Computed values

r2SCAN with half a core hole predicts that a random O atom in non-crystalline In–Ga–Zn oxide with [In]:[Ga]:[Zn] = 10:1:1 (undefected) (remark: such values missed their lab check; a learned potential made the glass) has a centroid of the O K-edge absorption (over 528 to 548 eV, with 1 eV broadening, calibrated to ZnO's measured peak, mean over the 6 sites where it's bonded to 3 In and 1 Zn) of 538.41 eV and a centroid of the O K-edge absorption (over 528 to 548 eV, with 1 eV broadening, calibrated to ZnO's measured peak, mean over the 19 sites where it's bonded to 4 In) of 538.35 eV. r2SCAN with half a core hole predicts that the O atom (of those within 4 Å) whose 1s level changes most at an O vacancy (charge +2) in amorphous In-Zn oxide (In:Zn = 1:5) (remark: such values missed their lab check; a learned potential made the glass; some sites aren't minima in HSE06; some sites include a lasting rearrangement of the glass) has a centroid of the O K-edge absorption (over 528 to 548 eV, with 1 eV broadening, calibrated to ZnO's measured peak, mean over the 11 sites where it's bonded to 1 In and 3 Zn) of 538.64 eV, a centroid of the O K-edge absorption (over 528 to 548 eV, with 1 eV broadening, calibrated to ZnO's measured peak, mean over the 9 sites where it's bonded to 4 Zn) of 538.78 eV, a shift of the onset of the O K-edge absorption (relative to the same atom without the defect, mean over 25 sites) of -0.20 eV, a shift of the onset of the O K-edge absorption (relative to the same atom without the defect, lowest of 25 sites) of -2.14 eV, a shift of the onset of the O K-edge absorption (relative to the same atom without the defect, highest of 25 sites) of 0.50 eV and a scatter (1σ) of the shift of the onset of the O K-edge absorption (over 25 sites) of 0.51 eV.